PBEsol+D3(BJ) run on trigonal In3GaSe4 in P3m1, trigonal (remark: doubtful: the gap is so narrow that the bands may be inverted) finished: direction-averaged hole mass mh (harmonic mean) = 0.090 m0
DFT-PBEsol run on orthorhombic HInO2 in Pmn21, orthorhombic, -1.2% isotropic strain within the (001) plane (remark: doubtful) finished: direction-averaged hole mass mh (harmonic mean) = 1.803 m0
DFT-r2SCAN run on tetragonal RbAgO in I4/mmm, tetragonal, -1.5% isotropic strain within the (001) plane (remark: doubtful) finished: direction-averaged hole mass mh (harmonic mean) = 3.705 m0
DFT-PBE run on rhombohedral Li4AgI5 in R-3m, rhombohedral finished: direction-averaged hole mass mh (harmonic mean) = 0.970 m0